First-principles data

Formula & Space group & System & Method & Remark & Result \\
\hline
(010)-oriented NbCoGe surface & Pnma & 3.7 Å film & r²SCAN+rVV10 & - & density of states within about 0.2 eV of the Fermi level 0.956 states/eV per atom \\
(100)-oriented KNa$_{4}$I$_{5}$ surface & Immm & 4.6 Å film & TASK & - & ionization potential 6.11 eV \\
(101)-oriented FeCu$_{2}$Al$_{4}$ surface & I4/mmm & 7.6 Å film & r²SCAN+rVV10 & - & work function 4.64 eV \\
(11$\bar{2}$0)-oriented Li$_{2}$HCl surface & R$\bar{3}$m & 5.0 Å film & r²SCAN+D3(BJ) & - & ionization potential 5.33 eV \\
(010)-oriented Sc$_{3}$Cu surface & Immm & 4.8 Å film & vdW-DF2 & - & work function 3.57 eV \\
NbV2S6 & P-31m & - & HSE06+D3(BJ) & doubtful: it includes the strain energy of another functional's geometry & energy of mixing from VS2 and NbS2 in the P-3m1 structure 0.464 meV/atom \\
SrAu2AgZn2 & P-3m1 & (10-10) surface, 3.9 Å film & DFT-LDA & doubtful: it includes the strain energy of another functional's geometry & surface energy 1.17 J/m² \\
In$_{8}$P$_{5}$As$_{3}$ & P3m1 & Si substitutional on P (site 5 of 5), 1 in 15 & PET-MAD-S 1.6 (machine-learned potential) & - & substitution energy 1.63 eV \\
FeIrMnAl & F$\bar{4}$3m & - & DFT (r2SCAN) & - & density of states within about 0.4 eV of the Fermi level 0.667 states/eV per atom; spin polarisation near the Fermi level -52.39 %; largest spin moment on one atom 3.618 μB; orbital moment of the most magnetic element 0.052 μB \\
barium silicide & P6/mmm & - & hybrid DFT (HSE06) & - & density of states within about 0.4 eV of the Fermi level 0.470 states/eV per atom \\
TiNb$_{7}$ & I4/mmm & W substitutional on Nb (site 1 of 3), 1 in 28 & hybrid DFT (HSE06) & - & substitution energy -0.09 eV \\
YAu2 & I4/mmm & (001) surface, 17.9 Å film & DFT (r2SCAN) & - & mean distance to the nearest neighbour 2.995 Å; distance between the film's outermost nuclei 16.46 Å; shortest distance between two atoms 2.981 Å \\
W$_{2}$GeSi$_{3}$ & P2$_{1}$/m & - & rMS-RPBEl & - & density of states within about 0.4 eV of the Fermi level 0.143 states/eV per atom \\
W3AgRh8 & P-1 & middle pair & vdW-DF3-opt1 & - & density of states within about 0.4 eV of the Fermi level 0.721 states/eV per atom \\
In3Te & R-3m & - & hybrid DFT (HSE06) & - & density of states within about 0.2 eV of the Fermi level 0.354 states/eV per atom; mean Fermi velocity 10.39 10⁵ m/s \\
InAlNSb & P3m1 & - & DFT (PBEsol) & - & formation energy -0.01 eV per atom \\
In$_{7}$Te$_{10}$ & R32 & Ge substitutional on In (site 3 of 3), 1 in 14 & DFT (r2SCAN) & - & net spin moment of the cell 1 μB; largest spin moment on one atom 0.146 μB \\
(010)-oriented Ba$_{2}$SrTaO$_{6}$ surface & C2/m & 12.1 Å film & SevenNet-0 (machine-learned potential) & - & surface energy 0.75 J/m² \\
Na$_{2}$Li$_{2}$IrO$_{4}$ & C2/m & - & MACE-MPA-0 (machine-learned potential) & - & bulk modulus 59 GPa \\
(101)-oriented NiBi$_{4}$ surface & P4/nbm & 9.0 Å film & optB86b-vdW & doubtful & density of states within about 0.2 eV of the Fermi level 0.500 states/eV per atom \\
(10$\bar{1}$0)-oriented CrRu$_{3}$ surface & P6$_{3}$/mmc & 11.5 Å film & rev-vdW-DF2 & - & density of states within about 0.2 eV of the Fermi level 1.145 states/eV per atom \\
Lu2Zr2O7 & C2/m & (110) surface, 10.9 Å film & HISS & doubtful: it includes the strain energy of another functional's geometry & surface energy 1.31 J/m² \\
(0001)-oriented Cu$_{3}$In$_{2}$ surface & P$\bar{3}$m1 & 21.5 Å film & hybrid DFT (HSE06) & doubtful & density of states within about 0.2 eV of the Fermi level 0.243 states/eV per atom \\
Cs$_{2}$TlAs & P2$_{1}$/m & - & DFT (PBEsol) & - & computed gap between filled and empty levels 0.157 eV \\